Computed values

ordered Zr0.5Ti2.5Pt2Ni (space group Pm) by MACE-MPA-0 (machine-learned potential) (remark: doubtful: the cell and its end members may not have kept one structure) => enthalpy of mixing ΔH_mix from the P21/m end members Ti3Pt2Ni and Zr3Pt2Ni 9.19 meV atom⁻¹